Formula & Case & Theory & Remark & Initial-state Zn 1s binding-energy shift (relative to its element's mean in the defect-free film) [eV] & Initial-state Zn 1s binding-energy shift (relative to the same atom without the defect) [eV] \\
\hline
low-density non-crystalline InGaZnO$_4$ (mass density 5.53 g/cm³) & Zn atom (bonded to 3 O; 3.79 Å from the defect) at interstitial H (charge -1; as H on metal; nearest metals Ga at 1.6 Å, Zn at 1.7 Å, Ga at 3.1 Å, Ga at 3.1 Å and Ga at 3.1 Å) & DFT-r2SCAN & not checked against measurements; a learned potential made the glass; usually not the lowest form at this charge; without the cell's charged background, about 0.2 eV higher per unit of positive charge; with the core hole its sign may differ & 0.91 & -0.20 \\